Computed values

Calculations on Pt6Cu2Zn (Fmmm) with DFT-PBEsol yield a lowest ω_opt(Γ) (< 0 if imaginary) of 93.03 1/cm.

With PET-OMAD-S (machine-learned potential), we obtain for ZrTiSn2S8 (C2/m) a lowest ω_opt(Γ) (< 0 if imaginary) of 34.67 1/cm.

With PET-MAD-S 1.6 (machine-learned potential), we obtain for RbBaHgBi (F-43m) a lowest ω_opt(Γ) (< 0 if imaginary) of 31.89 1/cm.

With DFT-PBEsol, we obtain for hexagonal In2HfC (No. 194) a lowest ω_opt(Γ) (< 0 if imaginary) of 34.37 1/cm.

With PET-OMAD-S (machine-learned potential), we obtain for La2Pt8P (Amm2) a lowest ω_opt(Γ) (< 0 if imaginary) of 38.05 1/cm.

With DFT-PBEsol, we obtain for orthorhombic Cd3Be2Te5 (No. 44) a lowest ω_opt(Γ) (< 0 if imaginary) of 25.83 1/cm, an ε_∞ (isotropic average) of 8.447 and an orientationally averaged refractive index in the long-wavelength limit of 2.906.

With DFT-r2SCAN, we obtain for trigonal CsKZn2P2 (No. 164) a lowest ω_opt(Γ) (< 0 if imaginary) of 51.06 1/cm.

With MACE-MPA-0 (machine-learned potential), we obtain for rhombohedral Hg4SnSe5 (No. 166) a lowest ω_opt(Γ) (< 0 if imaginary) of -62.23 1/cm.

With SevenNet-l3i5 (machine-learned potential), we obtain for orthorhombic NiRhCu3 (No. 44) a lowest ω_opt(Γ) (< 0 if imaginary) of 74.52 1/cm.

Calculations on Nb3Cr5 (Cmmm) with PET-OMat-S (machine-learned potential) yield a lowest ω_opt(Γ) (< 0 if imaginary) of 146.0 1/cm.

Calculations on monoclinic Rb4CdZnSn2 (No. 12) with SG4 yield a lowest ω_opt(Γ) (< 0 if imaginary) of 38.93 1/cm.

Calculations on HfWSeTe3 (Pm) with rVV10 yield a lowest ω_opt(Γ) (< 0 if imaginary) of 34.97 1/cm.

Calculations on rhombohedral AgPt7 (No. 166) with SevenNet-l3i5 (machine-learned potential) yield a lowest ω_opt(Γ) (< 0 if imaginary) of 23.47 1/cm.

Calculations on orthorhombic Ag2PdO2 (No. 71) (+2% biaxial strain in the (010) plane, other dimensions held) with DFT-PBEsol yield a lowest ω_opt(Γ) (< 0 if imaginary) of 31.99 1/cm.

Calculations on tetragonal Mg3Pd4Al (No. 139) with DFT-PBEsol yield a lowest ω_opt(Γ) (< 0 if imaginary) of 104.6 1/cm.

Calculations on hexagonal FeCo4Mn (No. 191) with PET-OMat-S (machine-learned potential) yield a lowest ω_opt(Γ) (< 0 if imaginary) of 79.38 1/cm.